Task: estimate the r2SCAN+rVV10 result for the reaction Si-H* + ZrCl4 → Si-Cl* + ZrHCl3 (ligand's swap with surface hydrogen) on dimerized silicon (100)-(2×1) with one Si–H bond per dimer atom (A_cell = 1.18 nm²) (remark: not checked against measurements).
Answer: reaction barrier with respect to the adsorbed initial state 1.14 eV, transition state energy ETS referenced to the non-interacting reactants 0.66 eV, activation barrier for the reverse reaction, starting from the adsorbed products 0.19 eV and overall activation energy (maximum energy increase from any state to any later state, including desorption) 1.71 eV

Q: What does RPBE//r2SCAN+rVV10 give for the reaction O-H* + O-TaCl4* → (O)2TaCl3* + HCl (later ligand exchange; following O-H* + TaCl5 → O-TaCl4* + HCl; the grafted Ta is bonded to one O and one OH of the surface) on amorphous SiO2 with a surface OH concentration of 4.1 per nm² (in-plane supercell area 1.45 nm²) (remark: r2SCAN+rVV10 missed its lab check on barriers; a higher saddle may lie on the way; one patch of a glass that a learned potential made; the saddle may be that of another motion)?
A: The barrier height is 0.35 eV, the Ea,rev (from adsorbed products) is 0.11 eV and the overall activation energy, largest rise from any state to a later one, with desorption included is 0.35 eV.